Ga4N3As (space group Cm), (010) surface, 6.7 Å film; HSEsol; electron affinity 3.87 eV
ScInAl2N4 (space group Pmm2), Zn substituting for Al (site 1 of 2), 1 in 8; LDA (remark: doubtful); net spin moment of the cell 0.481 μB; largest spin moment on one atom 0.067 μB
CoFeLaB₂ (space group I4̄m2); LDA (remark: doubtful: the average over energy may be far from the value at the Fermi level itself, and can even change the other way); density of states within about 0.4 eV of the Fermi level 0.595 states/eV per atom
fluorite-type CoSi2 (space group Fm-3m), Re substituting for Si, 1 in 16; LDA; density of states within about 0.4 eV of the Fermi level 0.318 states/eV per atom
Al₄GaAs₂Sb₃ (space group P1), neutral Sb-site vacancy (next to 4 Al), 40-atom cell; PBEsol (remark: doubtful: the moment doesn't fit the electron count, so bands are partly filled on this k-mesh); net spin moment of the cell 0.750 μB; largest spin moment on one atom 0.124 μB
CuI2O6 (space group P21), Mn substituting for Cu, 1 in 4; HISS (remark: doubtful); calculated widest gap near the Fermi level 3.212 eV
SnGe₃Te₄ (space group Cmc2₁); rev-vdW-DF2; mean distance from Ge to its 3 nearest neighbours 2.811 Å
ScRbTe₂ (space group R3̄m); PBEsol; formation energy -1.24 eV/atom
InSbSe₃ (space group P3m1), two-dimensional (2D) nanosheet, 3 layers; r2SCAN+D3(BJ)-ATM (remark: doubtful); ionization potential 4.50 eV
Ag2Cu7 (space group I4/mmm), (101) surface, 10.9 Å film; LDA (remark: doubtful: it includes the strain energy of another functional's geometry); surface energy 1.76 J/m2
FrTl3I4 (space group Cmmm), Pb substituting for Tl (site 1 of 2), 1 in 12; vdW-DF2 (remark: doubtful: it includes the strain energy of another functional's geometry); substitution energy 1.57 eV
MnMg₃N₃ (space group Cmcm); r2SCAN; calculated widest gap near the Fermi level 0.981 eV; calculated gap between filled and empty levels 0.981 eV
(112̄0)-oriented InCuS₂ surface (space group R3m), 7.8 Å film; PBEsol; electron affinity 4.54 eV [measured: InCuS2 (chalcopyrite, I-42d): electron affinity 4.04 eV]
(100)-oriented Bi₂RhY surface (space group P4/nmm), 11.3 Å film; r2SCAN; surface energy 0.65 J/m2
Y2ScCu3 (space group P4/mmm); MACE-MPA-0 (machine-learned potential); shear modulus (Hill average) 37.09 GPa; Young's modulus (Hill average) 94.91 GPa; elastic constant C11 106.0 GPa; elastic constant C12 51.28 GPa; elastic constant C13 50.05 GPa; elastic constant C33 133.5 GPa
rock-salt YSe (space group Fm-3m), neutral Y interstitial, 32-atom cell, Se-rich; r2SCAN; formation energy 9.97 eV